Simulation summary

| crystal | system | functional | remark | total spin-up minus spin-down population of the C atoms [electrons] | total spin-up minus spin-down population of the N atoms [electrons] | total spin-up minus spin-down population of the Si atoms [electrons] |
|---|---|---|---|---|---|---|
| 4H-silicon carbide | N_i-N_i pair, 4H phase, S = 1/2 center with net charge +1 e, local symmetry close to C1 | HSE06 | this charge is never the stable one | 0.41 | 0.38 | 0.21 |